AuSbS3 in P-1 / r2SCAN+rVV10 / mass density: 6.00 g/cm³ / formation energy with respect to competing phases: 41 meV per atom / cohesive energy (E$_{coh}$): 3.32 eV atom⁻¹
V2S3 in C2/c / r²SCAN / E$_f$: -1.22 eV atom⁻¹